{"formula": "W4Se7Te", "sg": "P3m1", "case": "-2.4% biaxial strain in the (0001) plane", "xc": "PET-MAD-S 1.6+D3(BJ) (machine-learned potential)", "energy relative to the unstrained cell [meV/atom]": 17.16, "mean in-plane stress, positive in tension [GPa]": -5.537}
{"formula": "alpha-LiGaO₂", "case": "+2.4% strain applied along the [112̄0] axis", "xc": "DFT-r2SCAN", "energy relative to the unstrained cell [meV/atom]": 4.272, "uniaxial stress, positive in tension [GPa]": 6.841}
{"formula": "orthorhombic PtAgCuAl", "sg": "Pmmm, orthorhombic", "case": "-0.8% strain applied along the [010] axis", "xc": "EAM (force field)", "remark": "doubtful: it relaxed to a cell whose proportions differ from the given one's by over 8%", "energy relative to the unstrained cell [meV/atom]": 0.279, "uniaxial stress, positive in tension [GPa]": -0.758}
{"formula": "rhombohedral LuAl₃O₆", "sg": "R3, rhombohedral", "case": "under biaxial strain of +1.5% in the (112̄0) plane", "xc": "DFT-PBE", "energy relative to the unstrained cell [meV/atom]": 4.211, "mean in-plane stress, positive in tension [GPa]": 4.667}
{"formula": "GaSe", "case": "atomically thin sheet, in-plane strain: +2%, biaxial", "xc": "DFT (LDA)", "energy relative to the unstrained cell [meV/atom]": 7.199, "mean in-plane stress, positive in tension [N/m]": 1.849}
{"formula": "hexagonal-diamond Ge", "case": "+0.5% strain applied along the [112̄0] axis", "xc": "Tersoff (force field)", "energy relative to the unstrained cell [meV/atom]": 0.253, "uniaxial stress, positive in tension [GPa]": 0.717}
{"formula": "Fe3Co3Pd2Ni4", "sg": "Cm", "case": "+1.2% uniaxial strain along [100]", "xc": "EAM (force field)", "energy relative to the unstrained cell [meV/atom]": 0.701, "uniaxial stress, positive in tension [GPa]": 1.646}
{"formula": "BaSrTi2O6", "sg": "P4/mmm", "case": "+1.5% biaxial strain in the (001) plane", "xc": "CHGNet 0.3.0+D3(BJ) (machine-learned potential)", "energy relative to the unstrained cell [meV/atom]": 4.990, "mean in-plane stress, positive in tension [GPa]": 4.287}
{"formula": "hexagonal SrCaMg₄", "sg": "P6₃mc, hexagonal", "case": "under biaxial strain of -4.5% in the (0001) plane", "xc": "PET-OMat-S (machine-learned potential)", "energy relative to the unstrained cell [meV/atom]": 25.67, "mean in-plane stress, positive in tension [GPa]": -3.414}
{"formula": "trigonal Sn₃S₂Se", "sg": "P3̄m1, trigonal", "case": "[0001], [11̄00] shear strain component = +5.4%", "xc": "DFT-PBE", "energy relative to the unstrained cell [meV/atom]": 10.93, "shear stress [GPa]": 2.537}
{"formula": "monoclinic BaBiO₃", "sg": "C2/m, monoclinic", "case": "under biaxial strain of -1.2% in the (010) plane", "xc": "MACE-MPA-0 (machine-learned potential)", "energy relative to the unstrained cell [meV/atom]": 3.152, "mean in-plane stress, positive in tension [GPa]": -2.488}
{"formula": "orthorhombic BaTiO₃", "case": "under biaxial strain of +1% in the (100) plane", "xc": "rigid-ion Morse (force field)", "remark": "doubtful", "energy relative to the unstrained cell [meV/atom]": 1.611, "mean in-plane stress, positive in tension [GPa]": 1.990}
{"formula": "monoclinic Mn₃Ga", "sg": "Pm, monoclinic", "case": "under biaxial strain of -0.75% in the (001) plane", "xc": "SevenNet-l3i5 (machine-learned potential)", "remark": "doubtful", "energy relative to the unstrained cell [meV/atom]": 1.139, "mean in-plane stress, positive in tension [GPa]": -2.068}
{"formula": "monoclinic GeSi₂", "sg": "C2/m, monoclinic", "case": "under biaxial strain of -3% in the (001) plane", "xc": "DFT-PBEsol", "remark": "doubtful", "energy relative to the unstrained cell [meV/atom]": 25.96}
{"formula": "trigonal LaLuO₃", "sg": "P3m1, trigonal", "case": "-0.8% strain applied along the [0001] axis", "xc": "DFT-PBE", "energy relative to the unstrained cell [meV/atom]": 0.385, "uniaxial stress, positive in tension [GPa]": -0.861}
{"formula": "tetragonal Sr₂ZrSnO₆", "sg": "I4/m, tetragonal", "case": "under biaxial strain of -0.8% in the (100) plane", "xc": "rigid-ion Morse (force field)", "energy relative to the unstrained cell [meV/atom]": 1.755, "mean in-plane stress, positive in tension [GPa]": -2.590}
{"formula": "MoSeTe", "sg": "R3m", "case": "-1.2% biaxial strain in the (0001) plane", "xc": "optB86b-vdW", "energy relative to the unstrained cell [meV/atom]": 3.739, "mean in-plane stress, positive in tension [GPa]": -2.210}
{"formula": "tetragonal TiV₄Si₃", "sg": "I4/mcm, tetragonal", "case": "under biaxial strain of +3% in the (001) plane", "xc": "SevenNet-0 (machine-learned potential)", "energy relative to the unstrained cell [meV/atom]": 22.33, "mean in-plane stress, positive in tension [GPa]": 8.328}
{"formula": "anti-Ruddlesden–Popper Ca₄Bi₂O", "case": "+3% strain applied along the [001] axis", "xc": "MACE-MPA-0+D3(BJ) (machine-learned potential)", "energy relative to the unstrained cell [meV/atom]": 4.881, "uniaxial stress, positive in tension [GPa]": 1.941}
{"formula": "Zn4S2SeTe", "sg": "Pmm2", "case": "-3% biaxial strain in the (010) plane, other dimensions held", "xc": "DFT-PBEsol", "energy relative to the unstrained cell [meV/atom]": 21.48, "mean in-plane stress, positive in tension [GPa]": -5.282}
{"formula": "rhombohedral NaLiTaNbO₆", "sg": "R3, rhombohedral", "case": "+3.6% biaxial strain in (0001), no Poisson relaxation", "xc": "DFT-PBE", "energy relative to the unstrained cell [meV/atom]": 17.53, "mean in-plane stress, positive in tension [GPa]": 6.250}
{"formula": "rhombohedral SnSi₇C₈", "sg": "R3m, rhombohedral", "case": "+3% biaxial strain in (0001), no Poisson relaxation", "xc": "PET-OMAD-S (machine-learned potential)", "energy relative to the unstrained cell [meV/atom]": 30.57, "mean in-plane stress, positive in tension [GPa]": 13.80}
{"formula": "orthorhombic WVO₄", "sg": "Cmmm, orthorhombic", "case": "+1% strain applied along the [010] axis", "xc": "PET-OMat-S (machine-learned potential)", "remark": "doubtful: it relaxed to a cell whose proportions differ from the given one's by over 8%", "energy relative to the unstrained cell [meV/atom]": 1.017, "uniaxial stress, positive in tension [GPa]": 2.816}
{"formula": "hexagonal CaAuAs", "sg": "P6₃/mmc, hexagonal", "case": "+2% biaxial strain in (101̄0), no Poisson relaxation", "xc": "DFT-PBEsol", "energy relative to the unstrained cell [meV/atom]": 7.568, "mean in-plane stress, positive in tension [GPa]": 2.720}
{"formula": "Hf3SnS8", "sg": "P-3m1", "case": "+3% biaxial strain in the (0001) plane", "xc": "SevenNet-l3i5+D3(BJ) (machine-learned potential)", "energy relative to the unstrained cell [meV/atom]": 18.53, "mean in-plane stress, positive in tension [GPa]": 4.343}
{"formula": "trigonal SnGeO₄", "sg": "P3̄m1, trigonal", "case": "under biaxial strain of -1% in the (0001) plane", "xc": "rVV10", "energy relative to the unstrained cell [meV/atom]": 3.055, "mean in-plane stress, positive in tension [GPa]": -3.733}
{"formula": "ferroelectric orthorhombic ZrO₂", "case": "ε = +2.25% along [001], all other strain components zero", "xc": "MACE-MPA-0 (machine-learned potential)", "energy relative to the unstrained cell [meV/atom]": 6.884, "uniaxial stress, positive in tension [GPa]": 8.188}
{"formula": "monoclinic KBiZr₂O₆", "sg": "C2/m, monoclinic", "case": "under biaxial strain of +1.5% in the (010) plane", "xc": "DFT-r2SCAN", "energy relative to the unstrained cell [meV/atom]": 4.118, "mean in-plane stress, positive in tension [GPa]": 2.416}
{"formula": "tetragonal Cu₁₀Hg₂Sb₄S₁₃", "sg": "I4̄2m, tetragonal", "case": "under biaxial strain of +1% in the (001) plane", "xc": "DFT-PBEsol", "energy relative to the unstrained cell [meV/atom]": 0.902, "mean in-plane stress, positive in tension [GPa]": 0.827}
{"formula": "TaNbAl6", "sg": "Cmmm", "case": "-2.25% biaxial strain in the (010) plane, other dimensions held", "xc": "MACE-MPA-0 (machine-learned potential)", "energy relative to the unstrained cell [meV/atom]": 21.77, "mean in-plane stress, positive in tension [GPa]": -10.65}
{"formula": "tetragonal Hf₂Ta₅C₇", "sg": "I4/mmm, tetragonal", "case": "ε = +3% along [110], all other strain components zero", "xc": "SevenNet-0 (machine-learned potential)", "energy relative to the unstrained cell [meV/atom]": 17.95, "uniaxial stress, positive in tension [GPa]": 15.88}
{"formula": "orthorhombic AgCuHgI₄", "sg": "P222, orthorhombic", "case": "under biaxial strain of +0.8% in the (100) plane", "xc": "SevenNet-l3i5 (machine-learned potential)", "energy relative to the unstrained cell [meV/atom]": 0.207, "mean in-plane stress, positive in tension [GPa]": 0.110}